Computed values

With r2SCAN, we obtain for orthorhombic O4PbSr2 (space group Pbam) a softest optical mode frequency at q = 0 (negative if unstable) of 69.03 cm-1, a mean phonon thermal conductivity κph at a temperature of 300 K of 6.733 W/(m K) and a κl,avg (300 K, no isotope scattering) of 6.747 W/(m K).

Calculations on Cd2SnO4 (space group Pbam) (+2.4% biaxial strain in the (100) plane, other dimensions held) with DD-r2SCANH yield a calculated smallest direct gap of 2.591 eV.

Calculations on tetragonal Al3IrPtRh (space group P4mm) with PBEsol yield a bulk modulus K of 219 GPa.

Calculations on monoclinic CoMnP4 (space group P2/m) with PBEsol yield a N(E) within ~0.2 eV of EF of 0.283 states/eV per atom, a spin polarization near the Fermi level of -20.63 % and a largest on-site spin moment of 0.446 μB.

Calculations on cubic AuGaTi (space group F-43m) (on the lattice of HfAuGa) with r2SCAN (remark: without LO-TO splitting) yield a highest phonon wavenumber at q = 0 (without LO–TO splitting) of 190 cm-1.

With PBEsol+DMFT, we obtain for hexagonal NTi2Zn (space group P6_3/mmc) a largest long-lived d-shell local moment in the paramagnetic state of 0.112 μB, a maximum short-time (τ = 0) d-shell moment of 1.574 μB and a quasi-particle mass in units of the bare band mass of 1.179.

Calculations on tetragonal CuPdSc (space group I4mm) with HISS+SOC yield a N(E) within ~0.2 eV of EF of 0.463 states/eV per atom and a mean Fermi speed of 5.446 10⁵ m/s.

Calculations on BaPtO3 (space group C2/m) with r2SCAN yield a direction-averaged optical dielectric constant of 4.756 and a n∞ (orientational average) of 2.181.